First-principles data

The band of the O-H stretch of OH bonded to Hf and Si (one mode per cell) at the reacting site before the step Hf-O-H* + SiMe3(NMe2) → Hf-O-SiMe3* + HNMe2 (earlier: HfCl4 binds at O-H and loses Cl as HCl, then H2O replaces the grafted group's Cl with OH, releasing HCl (three times)) on α-cristobalite SiO2(101) surface with 4.9 single silanol groups per nm² (simulation cell of 1.6 nm²) was studied in rev-vdW-DF2 (remark: such values missed their lab check in r2SCAN+rVV10), where its harmonic frequency equals 3574 1/cm.

Within r²SCAN+rVV10, the band of the skeletal bend at C bonded to Mo and O (mixed with the skeletal bend at Mo bonded to five C and four W; 4 modes per cell) at the reacting site after the step Mo(CO)6 → Mo(CO)5* + CO* on clean W(110) surface (simulation cell of 1.1 nm²) (remark: such values missed their lab check in r2SCAN+rVV10; the product may have lower forms) is found to have an ω_harm (intensity-weighted mean) of 517 1/cm.

Within DFT-PBEsol, the band of the in-plane vibration of H bonded to three Mo (mixed with the up-and-down vibration of H bonded to three Mo; 2 modes per cell) at the reacting site after the step OH* → O* + H* (earlier: OH is adsorbed alone) on bare Mo(110) (1.1 nm² cell) (remark: such values missed their lab check in r2SCAN+rVV10; the product may have lower forms) is found to have an ω_harm (intensity-weighted mean) of 823 1/cm.

The band of the C-F stretch of CF bonded to C and two F (one mode per cell) at the reacting site after the step OH* + CF3COOH → O2CCF3* + H2O on hydroxylated m-HfO2(-111) (2.3 terminal OH and 2.3 μ-OH per nm²) (simulation cell of 1.3 nm²) was studied in r²SCAN+rVV10 (remark: such values missed their lab check in r2SCAN+rVV10; the product may have lower forms), where its harmonic frequency equals 1199 1/cm and its harmonic frequency with H replaced by D equals 1199 1/cm.

Within rev-vdW-DF2, the band of the skeletal bend at N bonded to two C, Hf and Si (mixed with the skeletal bend at Si bonded to N and three Si; Hf-N stretch of N bonded to two C, Hf and Si; one mode per cell) at the reacting site after the step HfCp(NMe2)3 → Hf(C5H5)(NMe2)2* + NMe2* on clean Si(100)-p(2×2) with buckled dimers (simulation cell of 1.2 nm²) (remark: the product may have lower forms) is found to have a harmonic frequency of 473 1/cm.

Within PBEsol at r²SCAN's lattice, a nearest-neighbor Ge_Ga–Mg_Ga pair in hexagonal gallium mononitride (charge 0, C1 symmetry, local vibrational mode: the 3rd highest of 4, in a phonon gap) (remark: its lab check passed, but had no case like this) is found to have a harmonic vibrational frequency of 358 1/cm.

A gain peak (mostly the bend of CH bonded to two C and Ru; the lower in wavenumber of 2 such) in the infrared difference spectrum (after less before, reacting groups only, field normal to the surface, 20 cm-1 line width) of the step Ru(EtCp)2 → C14H17Ru* + H* (Ru(EtCp)2 dissociates at a C-H bond of an ethyl's CH3) on Ir(111), with a quarter layer of O in fcc hollows (2×2) (1.0 nm² cell) was studied in r²SCAN+rVV10 (remark: such values missed their lab check in r2SCAN+rVV10; the product may have lower forms), where its harmonic frequency equals 1033 1/cm.

The band of the C-H stretch of CH3 bonded to N (the higher in wavenumber of 2 such; 2 modes per cell) at the reacting site before the step SiMe3* → SiMe2* + Me* (earlier: SiMe3(NMe2) dissociates at its bond to NMe2) on bare Ru(0001) (1.0 nm² cell) was studied in DFT-PBEsol (remark: such values missed their lab check in r2SCAN+rVV10), where its ω_harm (intensity-weighted mean) equals 2894 1/cm.

Within rev-vdW-DF2, the band of the Ru-C stretch of C bonded to O and Ru (one mode per cell) at the reacting site after the step Ru(dmbd)(CO)3 → Ru(dmbd)(CO)2* + CO (dmbd = 2,3-dimethylbutadiene) on OH-terminated α-Al2O3(0001) with 15.3 bridging OH nm⁻² (simulation cell of 1.4 nm²) (remark: such values missed their lab check in r2SCAN+rVV10; the product may have lower forms; less sure, as it couples to atoms that were held) is found to have a harmonic frequency of 487 1/cm.

A gain peak (mostly the O-H stretch of hydrogen-bonded OH bonded to two Zr; the higher in wavenumber of 2 such) in the infrared difference spectrum (after less before, reacting groups only, field normal to the surface, 20 cm-1 line width) of the step O-H* + MoO2Cl2 → O-MoO2Cl* + HCl on hydroxylated m-ZrO2(001) with 7.5 bridging OH/nm² (simulation cell of 1.1 nm²) was studied in r²SCAN+rVV10 (remark: such values missed their lab check in r2SCAN+rVV10; the product may have lower forms), where its harmonic frequency equals 3441 1/cm.

Within r²SCAN+rVV10, the band of the rock of CH3 bonded to N (mixed with the antisymmetric N-C stretch of CH3 bonded to N; the 2nd highest in wavenumber of 3 such; 2 modes per cell) at the reacting site after the step N-H* + HfCp(NMe2)3 → N-Hf(C5H5)(NMe2)2* + HNMe2 on β-phase Si3N4 (0001) surface with areal densities of 6.0 NH2/nm² and 6.0 NH/nm² (simulation cell of 1.5 nm²) (remark: such values missed their lab check in r2SCAN+rVV10; the product may have lower forms) is found to have an ω_harm (intensity-weighted mean) of 1155 1/cm and a harmonic frequency with H replaced by D of 927 1/cm.

Within rev-vdW-DF2, the band of the C-H stretch of CH3 bonded to N (the 2nd highest in wavenumber of 3 such; 2 modes per cell) at the reacting site after the step Hf(NMe2)4 → Hf(NMe2)3* + NMe2* on clean Ge(100)-p(2×2) with buckled dimers (simulation cell of 1.3 nm²) (remark: the product may have lower forms) is found to have an ω_harm (intensity-weighted mean) of 2810 1/cm.